| formula | case | theory | remark | enthalpy at 298 K relative to the separated reactants [kJ/mol] |
|---|---|---|---|---|
| the reactant complex of the gas-phase reaction Ru(tmm)(CO)2 + HOSiH2OSiH2OH → RuH(OSiH2OSiH2OH)(tmm)(CO)2 | singlet; second reactant: a molecular model of a pair of neighbouring silanols; surface modeled: silica; tmm: trimethylenemethane | ωB97M-V//ωB97X-D3(BJ) | not checked against measurements | -129.0 |